Simulation summary

CePbGa$_{2}$O$_{6}$ (#155) / PBE / atomic volume: 12 Å3/atom
TiMo$_{2}$TaTe$_{8}$ (#25) / r2SCAN / average DOS within approximately ±0.4 eV of the Fermi level: 0.551 states/eV per atom
HfZr$_{3}$Se$_{8}$ (#164), biaxially strained by +0.5% in the (0001) plane / LDA / atomic volume: 24 Å3/atom
Ga$_{2}$TeSe (#160), biaxially strained by -1.5% in the (0001) plane / PBEsol+D3 (remark: without LO-TO splitting) / top zone-centre optical mode: 310 1/cm
In$_{5}$GaTe$_{2}$Se$_{4}$ (#156), biaxially strained by +3.6% in the (0001) plane / PET-OMAD-S+D3(BJ) (machine-learned potential) / atomic volume: 29 Å3/atom
HfZr$_{2}$SiO$_{8}$ (#21) / PBEsol / atomic volume: 13 Å3/atom
sodium aurate (#2), constrained to the NaMnO$_{2}$ lattice / r2SCAN / calculated band gap: 1.4 eV
BaSnO3 (Cmmm), on the lattice of PbSnO3 / PBE / min. optical phonon freq. at Γ (imag. as negative): 123.2 1/cm
PdAuAgPb (R-3m), at 5 GPa / PBE / atomic volume: 19 Å3/atom
B$_{2}$NP (#12) / PBE+D3(BJ) / distance from nitrogen to the closest atom in its first coordination shell: 1.454 Å / maximum distance from N to its first-shell neighbors: 1.549 Å
lanthanum yttrium sulfide (#156) / MACE-MPA-0+D3(BJ) (machine-learned potential) / bulk modulus B$_{0}$: 67 GPa
MgGeZn$_{2}$O$_{4}$ (#111), constrained to the MgCdZn$_{2}$O$_{4}$ lattice / PBE / mean NN distance: 2.033 Å / average nearest-neighbor distance at the 4-coordinate Ge site: 2.146 Å